Formula	Space group	System	Functional	Remark	net magnetization [μ_B/atom]
cubic MgCu3O4	P-43m	at 4 GPa	PBEsol	-	0.00
rhombohedral ZnFeC2O6	R-3	-	PBE0	-	0.40
hexagonal Cr3Fe3Sn2	P-6m2	-	PBEsol	-	0.85
orthorhombic Fe5NiSnGe	Amm2	-	PBE	-	1.45
rhombohedral BaPb3V4O12	R-3	-	PBE+U	-	0.10
RbNiCl3	P63/mmc	-2.25% biaxial strain in the (0001) plane	PW91	-	0.40
YNi4GeSi	Pnma	-	PBE	-	0.00
orthorhombic NaMnZrO4	Imma	-	PBE+U	-	0.00
orthorhombic RbKCo2F8	Pmmn	-	r2SCAN	-	0.00
monoclinic CdMg2CuO4	Pm	-	PBEsol	-	0.12
MnFeC2O6	R-3	+3% biaxial strain in the (0001) plane	PBEsol+U	-	0.10
tetragonal AuNiVF6	P42nm	-	r2SCAN	-	0.44
Cr8GeSi13	Cm	-	PBE	-	0.07
Mn2AsCl	P4mm	-	LDA	not the ground state	0.72
orthorhombic CuFeCl4	Cmmm	-	HSE06	-	0.83
cubic AuInCr4Se8	F-43m	-	PBEsol	-	0.85